Computed values

barium calcium tungstate (Ba2CaWO6) [I4/m], neutral O vacancy (VO) (6-fold site), supercell size: 30 atoms, reference: pure elements by DFT-r2SCAN (remark: doubtful: it includes the strain energy of another functional's geometry) => formation energy 6.45 eV
HZO (HfZrO4) [P-4m2], neutral Li interstitial (Li_i), supercell size: 24 atoms, reference: pure elements by MACE-MPA-0 (machine-learned potential) => formation energy 0.84 eV
SbAs7 [Pm], neutral Sb-on-As antisite (SbAs) (site 5 of 7), 64-site supercell, μ_Sb at the Sb-rich limit by PBE+D3(BJ) => formation energy 0.17 eV
Au3AgIn [P3m1], neutral In vacancy (VIn), supercell size: 30 atoms, reference: pure elements by DFT-PBE => formation energy 1.38 eV